First-principles data

Compound; Symmetry; System; Functional; Remark; Result
additional germanium atom in the amorphous Ta50N32O18 matrix; -; initially placed in the largest voids and relaxed, averaged over sites; r²SCAN; a learned potential made the glass; "Bader effective charge of Ge at its stable site, positive for electron loss -0.28 e; Bader volume of Ge at its equilibrium site 19.5 Å³; Ge magmom, relaxed site 0 μB; distance from Ge to its nearest neighbor at rest 2.32 Å"
Pca2₁ HfO2 with 6.25% Sc on cation sites, compensated by vacancies on 1.56% of O sites; -; uniform cation-plane-crossing switching path through Pbcm (oxygen crosses), (111) film, ε_biax = 0%, one quasirandom Hf30Sc2O63 cell; r²SCAN+rVV10; -; "mean anion–cation relative displacement 0.700 Å; effective charge per anion over the polarization reversal path -2.03 e"
F dopant at the O site of amorphous In-Ga-O with cation ratio In:Ga = 1:5; -; O site originally coordinated by three Ga atoms at 1.87, 1.91 and 1.92 Å; DD-PBE0; "a learned potential made the glass; not checked against measurements; one site in one model; includes a lasting rearrangement of the glass"; Fermi level, counted upwards from the conduction band minimum, at which the ion takes two electrons and parts into a neutral O vacancy and a distant ion (charge +1) -0.18 eV
HfO2/SiO2 on Si0.75Ge0.25(001) strained to Si; -; "Si atom (bonded to 2 O at 1.62 to 1.63 Å and 2 Ge at 2.36 Å; bonded to the added O; 0.4 Å into the Si0.75Ge0.25 from the Si0.75Ge0.25/SiO2 interface at the channel's lower face) at a Si dangling bond (backed by two Ge and one O) with added OH (charge 0; 0.4 Å into the amorphous SiO2 from the Si0.75Ge0.25/SiO2 interface at the channel's lower face) in a stack"; r²SCAN ΔSCF on HSE06 geometries; "atoms' shifts narrowly missed their lab check; one small model of the interface; the alloy is an ordered stand-in; the frozen core made Si's shifts 12% too large in test molecules"; Si 2p binding energy minus its average over interior sites of the Si0.75Ge0.25 without the defect 1.61 eV
F2 on Si0.5Ge0.5(100) whose Si–Ge dimers carry OH on Si and H on Ge, alternating sides along the row; -; coverage 0.82 per nm², reacted: split into 2 × F (on Si), 1 F-F bond opened; RPBE-D3//r²SCAN+rVV10; "not checked against measurements; one random arrangement of the alloy"; adsorption energy with surface reaction, referenced to the gas-phase molecule (exothermic negative) -7.26 eV
rhombohedral perovskite lanthanum aluminate; -; Sn atom occupying an Al lattice site, most stable geometry for each charge state; HSE06; "rough, as the host's stress is far from linear; a charge isn't stable at this strain; not checked against measurements"; thermodynamic transition level (+1/-1) relative to the valence band maximum, uniaxial stress along [100] giving -1% strain, energetically preferred orientation 5.218 eV
decomposition of Al(C2H5)3* to Al(C2H5)2* + C2H5* on C2H5-covered Al/Sc-terminated Al3Sc(111) at 5.2 C2H5/nm²; -; periodic surface cell of 1.16 square nanometres; RPBE//rev-vdW-DF2; "the layer rearranges into a higher form than its reference, and a lower one may exist; it binds differently on the clean surface"; TS energy shift, covered minus clean surface, gas-referenced 3.74 eV
O transport along the Σ5 (001) twist grain boundary in fcc Cu; -; -; PBEsol; the same calculation in r2SCAN missed its lab check; "[310] diffusion activation energy, migration plus any defect formation 0.26 eV; [-130] diffusion activation energy, migration plus any defect formation 0.25 eV; minimum activation energy over directions, referenced to bulk diffusion -0.33 eV; Qgb,min − Q_bulk + E_seg -1.21 eV"
otherwise H-covered Si(001)-2×1; -; "band of the Si-Cl stretch of Cl bonded to Si (one mode per cell) at the reacting site before the step Cl* + H* → HCl(g) (with both atoms from the first of two neighbouring top atoms that aren't dimerised (SiH-Cl and SiH-H); each site atom also has an outer H), 2.4 nm² cell"; rev-vdW-DF2; not checked against measurements; infrared intensity per cell for polarization perpendicular to the surface 23 km/mol
ordered Hf0.5Zr0.5O2; Pc; vacancy-H pair (V_O–H_i), on the O sublattice with 2 Hf and 1 Zr neighbours, average bond length 2.11 Å, total magnetization 1 μB for q = +2 and 0 μB for q = +1, in a metastable structure at q = +1; HISS; "one charge is never the lowest (negative U); the pair isn't bound at some charges; this method missed its lab check"; "charge-state transition level (2+/1+) referenced to the VBM 4.75 eV; charge-state transition level (2+/1+) under the CBM 1.75 eV"
4H-SiC(11-20)/SiO2 interface structure; -; "Si atom (bonded to 2 O at 1.63 to 1.77 Å and 2 C at 1.86 to 1.88 Å; 3.2 Å from the defect's centre; 0.7 Å into the 4H-SiC from the interface) at a Si vacancy (charge +1; spin moment 1 μB; 0.7 Å into the 4H-SiC from the interface) in a stack"; HSE06 ΔSCF; "atoms' shifts narrowly missed their lab check; one small model of the interface; the mean of any spin-split line; includes a wider rearrangement of the stack; atoms move off their sites; the frozen core made Si's shifts 12% too large in test molecules"; ΔBE(Si 2p) vs. the interior average of defect-free 4H-SiC 2.23 eV
oxidation of the Ge-Ge bond in the Ge(OH)3-GeH3 cluster (a model for germanium) by H2O2 in the presence of HCl in aqueous medium; -; microsolvated by 3 additional waters, 1 M etchant with its components preassociated, oxidation via a stepwise route; r²SCAN-D4/SMD//B3LYP-D4; this method missed its lab check; "reactant-complex free energy at 25 °C, referenced to the free reactants 10.4 kJ/mol; G_rel of the first TS (Ge-Cl forming, Ge-Ge breaking) at 25 °C, referenced to the free reactants 54.6 kJ/mol; ΔG(intermediate) vs. separated reactants (bond broken, site left vacant, 25 °C) 45.2 kJ/mol; Gibbs energy of the second transition state relative to the separated reactants (2 Ge-O bonds form, Ge-Cl breaks and O-O breaks, 25 °C) 78.3 kJ/mol; Gibbs energy ΔG of the post-reactive complex relative to the reactants at infinite separation (25 °C) -360.7 kJ/mol"
reaction MoHCp(CO)3* → MoH(cyclo[CCHCHCHCH])(CO)3* + H* on Mo(110) precovered with 1.7 (Cp) per nm²; -; periodic surface cell of 1.75 square nanometres; r²SCAN+rVV10//rev-vdW-DF2; "the same calculation in rev-vdW-DF2 missed its lab check on clean surfaces' barriers; the barrier may be too high, as the path starts above the reactants' lowest state; the clean surface's value is doubtful; it binds differently on the clean surface"; TS energy shift, covered minus clean surface, gas-referenced -0.14 eV
H-terminated Ge(100)-(2×1) (one H per dimer atom); -; "O atom (in C4H10AlO; bonded to C and Al) of the adsorbed product of the step Ge-H* + AlMe2(OiPr) → Ge-AlMe(OiPr)* + CH4, coverage 0.78 × 10¹⁴ cm⁻²"; r²SCAN on r²SCAN+rVV10 geometries; the product may have lower forms; "Q_Bader of O (ground state) -1.39 e; Bader charge on O in the core-hole state, including the charge of the hole -0.78 e; number of electrons gained by the adsorbate on core-hole formation from Bader analysis, which overestimates the charge transfer 0.26"
an extra Zn atom in amorphous WSi2; -; relaxed from the largest voids, mean over sites; r²SCAN; a learned potential made the glass; "Bader effective charge of Zn at its stable site, positive for electron loss 0.18 e; Bader volume of Zn at its equilibrium site 12.5 Å³; Zn magmom, relaxed site 0 μB; distance from Zn to its nearest neighbor at rest 2.42 Å"
zircon-type ZrSiO4; -; P-Y pair (P_Si–Y_Zr), charge 0, atom: Y with 8 O at 2.22 to 2.44 Å, part of the defect; HSE06 ΔSCF on r²SCAN geometries; such values missed their lab check, which had only other elements; Y 3d BE shift referenced to the yttrium-on-zirconium defect with charge -1 0.47 eV